According to r²SCAN molecular dynamics, one impact of a neutral 25 eV He atom on rearranged amorphous Si3N4 with F and NH (normal incidence, b(H) = 1.77 Å and b(N) = 1.30 Å, with H 0.7 Å above the top and N at it, T_s = 0 K) (remark: one trajectory, not a mean; a learned potential made the glass) has a peak recoil kinetic energy of any single N atom in the slab of 1.73 eV, a peak recoil kinetic energy of any single F atom in the slab of 1.14 eV and a peak recoil kinetic energy of any single H atom in the slab of 0.78 eV.